Calculated properties

[r²SCAN+D3(BJ)] elemental fluorine (space group #64), at 2 gigapascals: lowest optical-branch frequency at the BZ center (negative for an imaginary mode) = 37.44 cm^-1